Computed values

Task: estimate the r2SCAN+D3(BJ) result for the (100) surface of TaAsO<sub>5</sub> (P4/n) (10.0 Å thick film).
Answer: ionization potential 8.0 eV

Q: What does r²SCAN give for neutral Vac<sub>Pb</sub> in a sheet of PbIn<sub>2</sub>F<sub>4</sub> (calculated in a cell of 28 atoms) (remark: doubtful)?
A: The ionization potential is 5.2 eV.

Q: What does PBEsol give for the (100) surface of Al<sub>4</sub>InPSb<sub>4</sub> (I-4) (14.4 Å thick film)?
A: The ionization potential is 4.9 eV.

Q: What does HSEsol give for the (110) surface of AuCsC<sub>2</sub> (P4/mmm) (10.0 Å thick film)?
A: The ionization potential is 5.1 eV.